DFT results

Formula & System & Functional & Remark & ΔE$_f$(min) + ΔE$_m$(long-range) for charge state +1 [eV] \\
\hline
H interstitial in an amorphous In-Ga mixed oxide (In:Ga = 3:1 by moles of metal) & 180-atom sample no. 8, Fermi level at the conduction band minimum, against ½H2 & HSE06 & a learned potential made the glass; the activation energy is too high, to judge by measurements & -0.14 \\
H interstitial in an amorphous In-Mg mixed oxide (In:Mg = 5:1 by moles of metal) & 145-atom sample no. 1, Fermi level at the conduction band minimum, against ½H2 & r²SCAN & a learned potential made the glass; the activation energy is too high, to judge by measurements on In-Ga-Zn oxides & -0.16 \\
interstitial H in amorphous In-Ga-Zn oxide (In:Ga:Zn = 3:1:1) & 168-atom sample no. 3, Fermi level at the conduction band minimum, against ½H2 & DD-PBE0 & a learned potential made the glass; the activation energy is too high, to judge by measurements; corrected for the glass's own relaxation & 0.33 \\
H interstitial in an amorphous In-Ti mixed oxide (In:Ti = 5:1 by moles of metal) & mean over samples, Fermi level at the conduction band minimum, against ½H2 & HSE06 & a learned potential made the glass; the activation energy is too high, to judge by measurements on In-Ga-Zn oxides & 0.25 \\
H at an interstitial site in a-SnO$_2$ & 156-atom sample no. 1, Fermi level at the conduction band minimum, against ½H2 & HSE06 (relaxed in HSE06) & a learned potential made the glass; the activation energy is too high, to judge by measurements on In-Ga-Zn oxides & -0.39 \\
interstitial H in amorphous In-Sn oxide (In:Sn = 5:1) & 155-atom sample no. 2, Fermi level at the conduction band minimum, against ½H2 & DD-PBE0 & a learned potential made the glass; the activation energy is too high, to judge by measurements on In-Ga-Zn oxides & -0.14 \\
interstitial H in amorphous In-Ga-Zn-O with an In:Ga:Zn atomic ratio of 5:1:6 & 162-atom sample no. 1, Fermi level at the conduction band minimum, against ½H2 & HSE06 (relaxed in HSE06) & a learned potential made the glass; the activation energy is too high, to judge by measurements & -0.08 \\
interstitial H in amorphous In-Ga-Zn-O with an In:Ga:Zn atomic ratio of 1:4:1 & 174-atom sample no. 6, Fermi level at the conduction band minimum, against ½H2 & DD-PBE0 & a learned potential made the glass; the activation energy is too high, to judge by measurements & 1.16 \\